Simulation summary

Task: estimate the r²SCAN result for V8Cr2Ir (space group C2/m) (remark: metallic, and in good metals electrons carry most of the heat).
Answer: bulk/shear modulus ratio 3.31, longitudinal sound velocity 6.26 km/s, shear sound velocity 2.90 km/s, average sound velocity 3.27 km/s, Debye temperature 415 K and theoretical minimum κ_L 1.2 W m⁻¹ K⁻¹

Task: estimate the r2SCAN+U result for triclinic CuMnO₃ (space group P1̄).
Answer: bulk/shear modulus ratio 2.26, longitudinal sound velocity 7.03 km/s, shear sound velocity 3.71 km/s, average sound velocity 4.15 km/s, Debye temperature 579 K and theoretical minimum κ_L 1.8 W m⁻¹ K⁻¹